| crystal | space group | functional | result |
|---|---|---|---|
| Nb2Mo4Si5 | Ibam, no. 72 | r2SCAN | field gradient Vzz (Nb) 2.04 ×10²¹ V/m²; field gradient's asymmetry (Nb) 0.33; quadrupole coupling size (Nb) 15.8 MHz; highest NQR line (Nb) 2.61 MHz |
| C12H8CuIN2 | P-1, no. 2 | r²SCAN+rVV10 | electrons per atom (filled shells, C 2p) 2.5; band centre from the valence band top (filled shells, C 2p) -6.36 eV; electrons per atom (filled shells, I 5p) 5.5; band centre from the valence band top (filled shells, I 5p) -2.57 eV |
| ZrMn6Ga6 | Imm2, no. 44 | r2SCAN | electrons per atom (filled shells, Zr 4d) 3.1; band centre from the Fermi level (filled shells, Zr 4d) -2.26 eV; electrons per atom (filled shells, Mn 3d) 5.7; band centre from the Fermi level (filled shells, Mn 3d) -2.80 eV; electrons per atom (filled shells, Ga 4s) 1.2; band centre from the Fermi level (filled shells, Ga 4s) -6.64 eV |
| Nb14WFe | P4/mmm, no. 123 | r²SCAN with spin–orbit coupling | magnetic anisotropy constant 0.13 MJ/m³; magnetic anisotropy energy 0.23 meV per magnetic atom |
| La2ZnN2 | I4/mmm | r2SCAN | states at the Fermi level 0.34 per eV per atom |
| BaSrCa2In4 | R-3m | r2SCAN | plasma frequency 4.28 eV; rms Fermi velocity 6.81 ×10⁵ m/s; resistivity times mean free path 19.9 ×10⁻¹⁶ Ω m²; lowest plasma frequency 4.26 eV; highest plasma frequency 4.33 eV; resistivity times mean free path along best axis 19.4 ×10⁻¹⁶ Ω m² |
| VMo11 | Immm | r2SCAN | states at the Fermi level 0.50 per eV per atom |
| YAgF4 | P4/mmm | r²SCAN shifted to the HSE06 gap | onset of direct absorption at 1 per μm 6.00 eV; computed onset above band gap 1.23 eV; onset of direct absorption at 10 per μm 7.84 eV; direct absorption at 589 nm 0.00 per μm; efficiency of an ideal solar cell 0.5 μm thick by direct absorption 0.0 % |